First-principles data

Ca3CoC4 [C2/m], (100) surface, no spin; DFT-r2SCAN; work function 2.47 eV
NbPt3 [Pmmn], (102) surface; DFT-PBEsol; work function 5.10 eV
rock-salt InP(100) surface [Fm3̄m]; DFT-r2SCAN; work function 4.71 eV; vs lab value: InP (F-43m): work function = 4.65 eV ((100) face, cleaned and annealed surface, UV photoemission)
CaRhIn(101) surface [Pnma]; r2SCAN+rVV10; work function 3.08 eV
Ti2CuSb3 [P-4m2], (110) surface; r2SCAN+rVV10; work function 4.71 eV
Nb₄CoSi(100) surface [P4/mcc], no spin; DFT-r2SCAN; work function 4.31 eV
SbSe(0001) surface [P3̄m1]; r2SCAN+D4; work function 4.84 eV
Heusler Ni2MnSn [Fm-3m], (110) surface; DFT-r2SCAN; work function 4.49 eV
TaPd₁₂In₃(114) surface [P4/mmm]; DFT-r2SCAN; work function 4.76 eV
WPt(001) surface [P4/mmm]; DFT-r2SCAN; work function 4.40 eV
Mg2ZrIr3 [P-3m1], (11-22) surface; DFT-r2SCAN; work function 3.90 eV
face-centered cubic Pb(100) surface; DFT-r2SCAN; work function 3.91 eV; vs lab value: work function = 4.01 eV ((100) face)
La₃BiO₂(105) surface [I4/mmm]; DFT-r2SCAN; work function 2.68 eV
Y₃Pd₄(415̄0) surface [R3̄]; DFT-r2SCAN; work function 3.35 eV
VGe₂(112̄1) surface [P6₂22]; DFT-r2SCAN; work function 4.34 eV
GdIrGe(101) surface [Pnma]; DFT-r2SCAN; work function 2.84 eV